With r2SCAN+rVV10, we obtain for rhombohedral SrGeB2O6 (R-3, #148) a magnetic moment per atom of 0.00 μ_B/atom. Calculations on cubic FeMoGe (F-43m, #216) with r²SCAN yield a magnetic moment per atom of 0.00 μ_B/atom. With r²SCAN, we obtain for cubic HfCeO4 (Fd-3m, #227) a magnetic moment per atom of 0.00 μ_B/atom. Calculations on orthorhombic WO5PF (Cmcm, #63) with HSE06+D3 yield a magnetic moment per atom of 0.00 μ_B/atom. With r²SCAN, we obtain for rhombohedral Co2Fe3Mn3Zr4 (R-3m, #166) a magnetic moment per atom of 1.22 μ_B/atom. With r²SCAN, we obtain for cubic CoMoGe (F-43m, #216) a magnetic moment per atom of 0.33 μ_B/atom. With r²SCAN, we obtain for tetragonal AuW2Ti (P4/nmm, #129) a magnetic moment per atom of 0.00 μ_B/atom. With r²SCAN, we obtain for Hf2ZrSi2 (P4/mbm) a magnetic moment per atom of 0.00 μ_B/atom. With r2SCAN+rVV10, we obtain for monoclinic Ac4SbSi2O8Cl (P21/m, #11) a magnetic moment per atom of 0.00 μ_B/atom. With r²SCAN, we obtain for monoclinic ZnCu2LaCaSrSi3 (C2/m, #12) a magnetic moment per atom of 0.00 μ_B/atom. Calculations on tetragonal CoMn3V2 (P4/mmm, #123) with r²SCAN yield a magnetic moment per atom of 0.85 μ_B/atom. Calculations on orthorhombic CuAgSrTe2 (Pnma, #62) with HSE06+D3 yield a magnetic moment per atom of 0.00 μ_B/atom.